We ran LDA on GaAlN$_2$ (Cm) and found that its harmonic mean of the directional hole effective masses is 0.598 m_e.

We ran GLLB-SC on Ga$_5$AlP$_6$ (C222) (+2.4% biaxial strain in (001), no Poisson relaxation) and found that its harmonic mean of the directional hole effective masses is 0.280 m_e.

When Li$_2$TaNbO$_6$ (R3) (+2.4% biaxial strain in (0001), no Poisson relaxation) is calculated with PBEsol, the harmonic mean of the directional hole effective masses is 2.038 m_e, the energy difference ΔE with respect to the unstrained lattice is 8.480 meV per atom and the average in-plane stress (tensile positive) is 5.666 GPa.

When CsRbLi$_4$Cl$_6$ (C2/m) (+1% biaxial strain in (001), no Poisson relaxation) is calculated with PBE, the harmonic mean of the directional hole effective masses is 1.311 m_e, the energy difference ΔE with respect to the unstrained lattice is 0.613 meV per atom and the average in-plane stress (tensile positive) is 0.513 GPa.

We ran PBE+D3 on thortveitite-type indium digermanate (C2/m) ((010) in-plane biaxial strain of +3.6%) (remark: doubtful) and found that its harmonic mean of the directional hole effective masses is 0.940 m_e.

When Pb4Se3Te (P4mm) is calculated with r²SCAN+rVV10, the harmonic mean of the directional hole effective masses is 0.147 m_e.

We ran GLLB-SC on trirutile magnesium ditantalate (at p = 4 GPa) and found that its harmonic mean of the directional hole effective masses is 3.058 m_e.

We ran PBE on CsKSnCl$_6$ (F$\bar{4}$3m) (uniaxial strain ε = -1.6% along [001]) (remark: doubtful) and found that its harmonic mean of the directional hole effective masses is 1.872 m_e.